First-principles data

elementary step W(CH3)6* + * → W(CH2)(CH3)5* + H* on W(110); harmonic transition-state theory on r²SCAN+rVV10//rev-vdW-DF2 (remark: the same calculation in rev-vdW-DF2 missed its lab check on barriers); log10 of the backward rate constant in s⁻¹ (300 °C, per site at unit coverages) -21.1
ScAl [Pm-3m], Ti on Al's site, rich limits set by the pure elements or spontaneous vacancies, ignoring other compounds; RPBE on r²SCAN geometries (remark: not checked against measurements); solution energy (Sc-rich, Ti from bulk Ti) -0.48 eV; solution energy (Al-rich, Ti from bulk Ti) 0.39 eV
trigonal W2C [P-31m], substitutional Sn on the C site, lowest-energy inequivalent site, rich limits bounded by the elemental phases or spontaneous vacancy formation, competing compounds not considered; PBEsol on r²SCAN geometries (remark: not checked against measurements); solution energy (W-rich, Sn from bulk Sn) 7.28 eV; solution energy (C-rich, Sn from bulk Sn) 7.49 eV
ordered Hf0.5Zr0.5O2 [Pc], substitutional Sr on the Hf site next to substitutional C on the O site, polar orthorhombic phase, Hf and Zr in alternate (001) planes, charge -1, spin 1/2, on the O site with 2 Hf and 1 Zr at a mean 2.11 Å, about C1 symmetry, nucleus: C with 1 O at 1.45 Å, 1 Zr at 2.17 Å, 2 Hf at 2.17 to 2.86 Å and 1 Sr at 2.61 Å, part of the defect and with the most spin; DD-PBE0 on HSE06 geometries; isotropic ¹³C hyperfine coupling a 63.3 MHz; axial ¹³C hyperfine coupling b (A∥ = a + 2b) 63.8 MHz; net spin on the atom (in its Voronoi cell) 0.696 electrons
OH-terminated amorphous SiO2 (4.1 OH/nm²), reaction O-H* + O-POCl2* → (O)2POCl* + HCl (later ligand exchange; following O-H* + POCl3 → O-POCl2* + HCl; the grafted P is bonded to one O of the surface), 1.45 nm² slab cell; RPBE//r²SCAN+rVV10 (remark: not checked against measurements; one patch of a glass that a learned potential made); reaction energy (to the separated products) 0.10 eV; reaction energy (to the separated products, at the best site found) 0.00 eV; reaction energy (to the adsorbed products, before desorption) 0.10 eV; desorption energy of the gaseous product 0.00 eV
shorted MIM structure with nickel-terminated NiAl(001) plates and a (001)-oriented P4mm PbZr0.5Ti0.5O3 insulator, 16 cation planes thick, ending in (Zr,Ti)O2 below and PbO above, ordered alloy, CsCl-type NiAl strained to fit the film, abrupt single-domain model; r²SCAN+rVV10 (remark: not checked against measurements; carriers spilled into the film in r2SCAN+rVV10, so barriers and fields reflect a pinned band edge, not the interface); difference between the polarities in the two interfaces' mean electron barrier (polarized up minus down) 0.30 eV; voltage on the top electrode that makes both polarities equally stable (to first order) 0.48 V
protonolysis reaction Ti(OH)I3(g) + H2O(g) → Ti(OH)2I2(g) + HI(g); ωB97X-D3(BJ) (remark: a structure keeps a stray imaginary mode); activation entropy at 298 K and 1 bar (from separated reactants, singlet path) -143.6 J/(mol K); zero-point contribution to the activation enthalpy (from separated reactants, singlet path) -8.4 kJ/mol
HfO2 [Pca21], Si on Hf's site next to a vacancy of O, charge +1, spin 1/2, on the O site with 4 Hf at a mean 2.18 Å, about C1 symmetry, nucleus: Si with 5 O at 1.74 to 1.86 Å, part of the defect, 3.77 Å from the atom with the most spin; PBEsol on HSE06 geometries (remark: the electron may be partly the host's own); net spin on the atom (in its Voronoi cell) 0.001 electrons
reaction AlI3* → AlI2* + I* on Al-terminated θ-CuAl2(001) precovered with 3.8 (Cp) per nm², simulation cell of 1.83 nm² in the surface plane; harmonic transition-state theory on rev-vdW-DF2 (remark: this method missed its lab check on clean surfaces' barriers; the surface itself rearranges; the search may have missed a lower arrangement of the layer; no saddle, and the path may rise further; may be too fast, as any rise to the separated fragments isn't counted); log10 of the forward rate constant in s⁻¹ (200 °C) -6.0; log10 of the forward rate constant in s⁻¹ (300 °C) -2.9; log10 of the forward rate constant in s⁻¹ (400 °C) -0.7
GaN(000-1) with adsorbed H, neutral B atom on Ga's site, θ_H = 0.75 ML, cell area 1.05 nm²; r²SCAN+rVV10; mean length of the B atom's bonds to the host (in the second atomic layer) 1.62 Å; mean length of the B atom's bonds to the host (in the fourth atomic layer) 1.66 Å; mean length of the B atom's bonds to the host (in the sixth atomic layer) 1.67 Å
diffusion of the pair of substitutional Mn and a vacancy on Al sites along the Σ5 (210)[001] symmetric tilt grain boundary in L12 Al3Sc; PBEsol (remark: not checked against measurements); segregation energy from the same defect in bulk Al3Sc (negative if bound) -1.59 eV
(111) face of bare silver, ordered monolayer of the alkyne C8H6 (R-C≡CH → RCC* + ½ H2, R = phenyl), 3.47 molecules/nm², 1 per cell; r²SCAN+rVV10 on rev-vdW-DF2 geometries (remark: not checked against measurements); reaction energy per molecule (from the uncoated surface and the gas, negative if favourable) -0.50 eV; work function of the uncoated surface 4.51 eV
gaseous RhCp(vtms)(CO)⁺, doublet, cation of: carbonyl(cyclopentadienyl)(vinyltrimethylsilane)rhodium; ωB97X-D3(BJ); Hirshfeld charge on the Rh atom 0.42 e; Hirshfeld charge on the cyclopentadienyl ligand 0.28 e; Hirshfeld charge on the vinyltrimethylsilane ligand 0.21 e; Hirshfeld charge on the carbonyl ligand 0.09 e; Hirshfeld spin population on the Rh atom 0.58; Hirshfeld spin population on the cyclopentadienyl ligand 0.27
Cu [Fm-3m], ordered substitutional alloy with Zr occupying 1/16 of the Cu sites, charge-neutral Cu15Zr supercell (Fmmm) under uniaxial tensile stress along [110]; RPBE; true tensile stress (at 1% tensile strain) 0.87 GPa; true tensile stress (at 2.5% tensile strain) 1.95 GPa; true tensile stress (at 5% tensile strain) 2.92 GPa; true tensile stress (at 5.6% tensile strain) 2.98 GPa; true tensile stress (at 6.2% tensile strain) 3.02 GPa; true tensile stress (at 7.5% tensile strain) 2.94 GPa
In-Ga-O in the amorphous phase (In:Ga at. ratio 2:1), O atom (bonded to 4 In at 2.07 to 2.46 Å), non-defective cell, melt-quench realization 7; LAK on r²SCAN geometries (remark: such values missed their lab check; a learned potential made the glass); quadrupole coupling C_Q of ¹⁷O 1.90 MHz
Si3N4/GaN stack with interfaces on the polar GaN faces, interstitial H (charge -1; 4.7 Å into the GaN from the interface at the N face (000-1) of GaN; nearest its centre are H at 0.0 Å, Ga at 1.8 Å and Ga at 1.8 Å) in a stack; PBEsol on HSE06 geometries (remark: atoms' shifts narrowly missed their lab check; one small model of the interface); initial-state Ga 2p binding-energy shift caused by the defect (mean over 2 atoms 1.8 Å from the defect's centre) -0.66 eV; initial-state Ga 2p binding-energy shift caused by the defect (one atom 1.9 Å from the defect's centre) -0.60 eV; initial-state N 1s binding-energy shift caused by the defect (mean over 2 atoms 2.3 Å from the defect's centre, the lower in value of 2 sorts there) -0.54 eV; initial-state N 1s binding-energy shift caused by the defect (one atom 2.3 Å from the defect's centre, the higher in value of 2 sorts there) -0.46 eV; initial-state N 1s binding-energy shift caused by the defect (mean over 3 atoms 2.4 Å from the defect's centre) -0.71 eV; initial-state Ga 2p binding-energy shift caused by the defect (one atom 2.6 Å from the defect's centre) -0.33 eV